Relaxed structures from a DFT study of these cases:
- cleavage on the (10-10) plane of MoC (P-6m2); WC-type structure
- the (10-10) surface of MoC (P-6m2); WC-type structure

They can include metastable forms, forms that only their symmetry keeps from distorting, and reference structures, such as a clean host or a free molecule. Many lattices were held, and may come from another functional. Learned potentials proposed many of the starting structures, and made any amorphous part.

A slab (7 C and 7 Mo atoms), relaxed in r2SCAN with the first 4 atoms held:
14
Lattice="2.8178 0 0 0 2.9116 0 0 0 28.5" pbc="T T F"
C 1.409 0 12.134
Mo 0 0 13.815
C 1.409 1.456 14.655
Mo 0 1.456 16.336
Mo 0 1.456 6.323
C 1.409 0 7.077
Mo 0 0 8.77
C 1.409 1.456 9.612
Mo 0 1.456 11.291
C 1.409 0 17.174
Mo 0 0 18.855
C 1.409 1.456 19.676
Mo 0 1.456 21.393
C 1.409 0 21.981

A slab (7 C and 7 Mo atoms), relaxed in r2SCAN with the first 4 atoms held:
14
Lattice="2.8178 0 0 0 2.9116 0 0 0 28.5" pbc="T T F"
C 1.41 0.001 12.134
Mo 0.001 0.001 13.815
C 1.41 1.456 14.655
Mo 0.001 1.456 16.336
C 0.001 2.901 6.246
Mo 1.41 1.442 6.632
Mo 0.001 0 8.764
C 1.41 1.454 9.592
Mo 0.001 1.456 11.287
C 1.41 0.001 17.175
Mo 0.001 0.001 18.855
C 1.41 1.457 19.676
Mo 0.001 1.456 21.392
C 1.41 0.001 21.981

A slab (28 C and 28 Mo atoms), relaxed in r2SCAN with the first 16 atoms held:
56
Lattice="5.6355 0 0 0 5.8232 0 0 0 28.5" pbc="T T F"
C 1.41 0.001 12.134
C 4.228 0.001 12.134
C 1.41 2.912 12.134
C 4.228 2.912 12.134
Mo 0.001 0.001 13.815
Mo 2.819 0.001 13.815
Mo 0.001 2.912 13.815
Mo 2.819 2.912 13.815
C 1.41 1.456 14.655
C 4.228 1.456 14.655
C 1.41 4.368 14.655
C 4.228 4.368 14.655
Mo 0.001 1.456 16.336
Mo 2.819 1.456 16.336
Mo 0.001 4.368 16.336
Mo 2.819 4.368 16.336
C 0.001 0.001 6.256
C 2.819 0.001 6.256
C 0.001 2.912 6.256
C 2.819 2.912 6.256
Mo 1.41 1.456 6.642
Mo 4.228 1.456 6.642
Mo 1.41 4.368 6.642
Mo 4.228 4.368 6.642
Mo 0.001 0.001 8.771
Mo 2.819 0.001 8.771
Mo 0.001 2.912 8.771
Mo 2.819 2.912 8.771
C 1.41 1.456 9.593
C 4.228 1.456 9.593
C 1.41 4.368 9.593
C 4.228 4.368 9.593
Mo 0.001 1.456 11.288
Mo 2.819 1.456 11.288
Mo 0.001 4.368 11.288
Mo 2.819 4.368 11.288
C 1.41 0.001 17.172
C 4.228 0.001 17.172
C 1.41 2.912 17.172
C 4.228 2.912 17.172
Mo 0.001 0.001 18.853
Mo 2.819 0.001 18.853
Mo 0.001 2.912 18.853
Mo 2.819 2.912 18.853
C 1.41 1.456 19.672
C 4.228 1.456 19.672
C 1.41 4.368 19.672
C 4.228 4.368 19.672
Mo 0.001 1.456 21.389
Mo 2.819 1.456 21.389
Mo 0.001 4.368 21.389
Mo 2.819 4.368 21.389
C 1.41 0.001 21.976
C 4.228 0.001 21.976
C 1.41 2.912 21.976
C 4.228 2.912 21.976

A slab (28 C and 28 Mo atoms), relaxed in r2SCAN with the first 16 atoms held:
56
Lattice="5.6355 0 0 0 5.8232 0 0 0 30.2" pbc="T T F"
Mo 0 1.456 12.974
Mo 2.818 1.456 12.974
Mo 0 4.368 12.974
Mo 2.818 4.368 12.974
C 1.409 0 13.815
C 4.227 0 13.815
C 1.409 2.912 13.815
C 4.227 2.912 13.815
Mo 0 0 15.496
Mo 2.818 0 15.496
Mo 0 2.912 15.496
Mo 2.818 2.912 15.496
C 1.409 1.456 16.336
C 4.227 1.456 16.336
C 1.409 4.368 16.336
C 4.227 4.368 16.336
C 1.409 0 7.296
C 4.227 2.912 7.346
Mo 0.028 1.412 7.971
Mo 2.791 1.412 7.971
Mo 0.028 4.412 7.971
Mo 2.791 4.412 7.971
C 1.409 2.912 8.721
C 4.227 0 8.76
C 4.227 2.912 8.851
Mo 0.019 2.912 10.442
Mo 2.799 2.912 10.442
Mo 2.839 0 10.473
Mo 5.615 0 10.473
C 1.409 1.433 11.266
C 4.227 1.456 11.303
C 1.409 4.391 11.266
C 4.227 4.368 11.303
Mo 0 1.456 18.018
Mo 2.818 1.456 18.018
Mo 0 4.368 18.018
Mo 2.818 4.368 18.018
C 1.409 0 18.846
C 4.227 0 18.853
C 1.409 2.912 18.86
C 4.227 2.912 18.857
Mo 2.823 0 20.529
Mo 5.631 0 20.529
Mo 2.823 2.912 20.538
Mo 5.631 2.912 20.538
C 1.409 1.443 21.352
C 4.227 1.465 21.402
C 1.409 4.381 21.352
C 4.227 4.359 21.402
Mo 0.028 1.433 23.043
Mo 2.791 1.433 23.043
Mo 0.028 4.391 23.043
Mo 2.791 4.391 23.043
C 1.409 0 23.551
C 4.227 0 23.718
C 1.409 2.912 23.683

A slab (14 C and 14 Mo atoms), relaxed in r2SCAN with the first 8 atoms held:
28
Lattice="2.8178 -2.9116 0 2.8178 2.9116 0 0 0 28.5" pbc="T T F"
C 1.41 0.001 12.134
C 4.228 0.001 12.134
Mo 0.001 0.001 13.815
Mo 2.819 0.001 13.815
C 1.41 -1.455 14.655
C 1.41 1.456 14.655
Mo 2.819 -1.455 16.336
Mo 2.819 1.456 16.336
C 0.001 0.001 6.246
C 2.819 0.001 6.246
Mo 1.41 -1.455 6.633
Mo 1.41 1.456 6.633
Mo 0.001 0.001 8.765
Mo 2.819 0.001 8.765
C 1.41 -1.455 9.591
C 1.41 1.456 9.591
Mo 2.819 -1.455 11.287
Mo 2.819 1.456 11.287
C 1.41 0.001 17.175
C 4.228 0.001 17.175
Mo 0.001 0.001 18.855
Mo 2.819 0.001 18.855
C 1.41 -1.455 19.676
C 1.41 1.456 19.676
Mo 2.819 -1.455 21.392
Mo 2.819 1.456 21.392
C 1.41 0.001 21.981
C 4.228 0.001 21.981

A slab (14 C and 14 Mo atoms), relaxed in r2SCAN with the first 8 atoms held:
28
Lattice="2.8178 -2.9116 0 2.8178 2.9116 0 0 0 30.2" pbc="T T F"
Mo 2.819 -1.455 12.974
Mo 2.819 1.456 12.974
C 1.41 0 13.815
C 4.228 0 13.815
Mo 0.001 0 15.496
Mo 2.819 0 15.496
C 1.41 -1.455 16.336
C 1.41 1.456 16.336
C 1.41 0 7.22
Mo 2.819 -1.455 7.964
Mo 2.819 1.456 7.964
C 4.228 0 8.738
C 1.41 0 8.806
Mo 2.828 0 10.434
Mo 5.627 0 10.434
C 1.41 -1.453 11.287
C 1.41 1.454 11.287
Mo 2.819 -1.455 18.017
Mo 2.819 1.456 18.017
C 1.41 0 18.85
C 4.228 0 18.862
Mo 0.005 0 20.531
Mo 2.815 0 20.531
C 1.41 -1.419 21.391
C 1.41 1.42 21.391
Mo 2.819 -1.455 23.017
Mo 2.819 1.456 23.017
C 4.228 0 23.724
